Calculated properties

[r2SCAN meta-GGA] Br3 Rb1 Sc1 (space group P6₃/mmc): formation energy = -1.88 eV/atom
[DFT (PBE)] Ag1 Rb2 Te4 V1 (space group Fddd): formation energy = -0.59 eV/atom
[r²SCAN+rVV10] Co1 Sc1 Te1 (space group F4̄3m): formation energy = -0.79 eV/atom
[r²SCAN+rVV10] ordered CsBr₀.₅Cl₀.₅ (space group P4/mmm): formation energy = -2.20 eV/atom
[r2SCAN meta-GGA] O6 Ru2 Sr1 (space group Pmn2₁): formation energy = -1.52 eV/atom
[r²SCAN+rVV10] strontium mononitride (SrN) (space group C2/m), no spin: formation energy = -0.70 eV/atom
[r²SCAN+rVV10] Br1 Cu2 I2 Rb1 (space group Cmcm): formation energy = -0.75 eV/atom
[HSE06 hybrid DFT] CsCdAuS2 (space group Cmme): formation energy = -0.82 eV/atom
[r²SCAN+U] potassium hexafluoromolybdate(III) (K₃MoF₆) (space group P2₁/c): formation energy = -3.00 eV/atom
[r2SCAN meta-GGA] Na5Al4F17 (space group Imm2): formation energy = -3.55 eV/atom
[r²SCAN+rVV10] Ag1 Cl6 Cs2 Rh1 (space group P4/mmm): formation energy = -1.47 eV/atom
[r2SCAN meta-GGA] Os2 Si3 Y3 (space group Cmcm): formation energy = -0.84 eV/atom
[r2SCAN meta-GGA] Ag2 O4 V1 (space group C2/m): formation energy = -1.34 eV/atom
[r²SCAN+rVV10] Cs1 F6 Ga1 Hg1 (space group Pmmm): formation energy = -2.52 eV/atom
[r²SCAN+U] Cr1 F6 K3 (space group Fm3̄m): formation energy = -3.10 eV/atom [observed: Cr1 F6 K3 (phase not stated): formation enthalpy -2977 kJ/mol]
[r2SCAN meta-GGA] Fe3 Ga2 Mn6 Ni1 (space group I4̄m2): formation energy = -0.10 eV/atom